{"compound": "TiNbVN3", "space_group": "Imm2", "method": "r²SCAN", "electronic DOS in a window of about ±0.2 eV centered on the Fermi energy [states/eV per atom]": 0.528}
{"compound": "TiPtS4", "space_group": "P2/m", "system": "on the lattice of CrPtS4", "method": "PBE", "remark": "doubtful", "electronic DOS in a window of about ±0.2 eV centered on the Fermi energy [states/eV per atom]": 0.190}
{"compound": "tetragonal MoAl₂", "space_group": "I4/mmm", "method": "PBE", "electronic DOS in a window of about ±0.2 eV centered on the Fermi energy [states/eV per atom]": 0.953, "Fermi-surface average of vF [10⁵ m/s]": 3.020}
{"compound": "monoclinic Sn₆PbSi₃", "space_group": "Cm", "system": "ε = -4.5% along [100], all other strain components zero", "method": "r2SCAN+D3(BJ)", "electronic DOS in a window of about ±0.2 eV centered on the Fermi energy [states/eV per atom]": 0.025}